Computed values

crystal  space group  case  functional  remark  result
NiAg$_8$In$_5$  Amm2, no. 38  zinc at the indium position (site 2 of 5), 10% Zn  DFT (r2SCAN)  -  average bond length at the dopant site (12 nearest neighbors) 2.879 Å; relative change in volume per atom -1.683 %
fcc Fe  Fm-3m  Co substituting for Fe, 3.7% Co  DFT (r2SCAN)  -  average bond length at the dopant site (12 nearest neighbors) 2.573 Å
Cu3Au-type Ni$_3$Sn  -  calcium at the nickel position, 8.33% Ca  DFT (r2SCAN)  -  average bond length at the dopant site (12 nearest neighbors) 2.801 Å; relative change in volume per atom 8.466 %
barium titanate  C222$_1$, no. 20  yttrium at the barium position (site 1 of 2), 1 in 6  DFT (r2SCAN)  doubtful: the result may have an error that comes from the set-up or the analysis  average bond length at the dopant site (12 nearest neighbors) 2.781 Å
AgCu$_{15}$Al$_4$  P4/mmm, no. 123  germanium at the aluminum position (site 2 of 2), 25% Ge  DFT (r2SCAN)  -  average bond length at the dopant site (12 nearest neighbors) 2.587 Å; relative change in volume per atom 0.380 %
AgAl$_5$  P3m1, no. 156  cadmium at the aluminum position (site 6 of 10), 1 in 40  DFT (r2SCAN)  doubtful: the cell, or its vacuum, may be too small for this result  average bond length at the dopant site (12 nearest neighbors) 2.885 Å
Mn$_2$Fe$_5$Co  P3m1, no. 156  zinc at the manganese position (next to 6 Fe and 6 Mn), 25% Zn  DFT (r2SCAN)  doubtful: the cells may be in different spin or electronic states, so their differences needn't come from the stated change  average bond length at the dopant site (12 nearest neighbors) 2.626 Å
Fe$_3$SnC  Pm-3m, no. 221  antimony at the tin position, 1 in 8  DFT (r2SCAN)  doubtful: the cells may be in different spin or electronic states, so their differences needn't come from the stated change  average bond length at the dopant site (12 nearest neighbors) 2.660 Å